crystal	system	method	remark	result
SnO₂ (P42/mnm) heavily doped with Nb to 1.1×10²¹ cm⁻³ (4.17% substitution of Sn)	non-SOC calculation, ordered array of neutral impurities, host at its undoped r2SCAN lattice constants	LAK on r2SCAN geometries	not checked against measurements; dopant states pin the Fermi level, so the carrier count is an estimate	EF − EC (rigid-band approximation, undoped host at the same electron concentration) 0.334 eV; electronic density of states at EF from the undoped band structure, rigidly filled with the same number of conduction electrons 5.6e+20 per eV per cm³
Mg_i in amorphous GeO₂	defect charge +2, ensemble average over cells	DD-PBE0 on r2SCAN geometries	not checked against measurements; a learned potential made the glass	migration barrier over 10 Å from the lowest-energy site 1.58 eV